Simulation summary

formula & case & method & remark & ⟨M–O⟩ bond length of 2-coordinated O at the negative polar (P⁻) termination [Å] & average partial charge (Bader) of O with cation coordination number 2 at the negative polar surface [e] & ⟨M–O⟩ bond length of 3-coordinated O at the negative polar (P⁻) termination [Å] & average partial charge (Bader) of O with cation coordination number 3 at the negative polar surface [e] \\
\hline
a free-standing (011) film of 12 cation layers cut from polar orthorhombic (Pca21) Hf0.5Zr0.5O2 & polar axis c, Hf and Zr in alternate planes, bare & r2SCAN+rVV10 & not checked against measurements; it may have no barrier to the lower form; only metastable & 2.00 & -1.25 & 2.12 & -1.31 \\